Simulation summary

Pt₂Zr₂Se₇Te in P3m1, No. 156 | HSE06+D3(BJ) | theoretical electronic band gap: 0.00 eV
ZnSrLiF₆ in P312, No. 149, +1.5% isotropic strain within the (0001) plane | WC | electronic DOS in a window of about ±0.2 eV centered on the Fermi energy: 1.073 states/eV per atom | strain energy per atom: 1.033 meV/atom | ⟨σ∥⟩ (tension positive): 1.073 GPa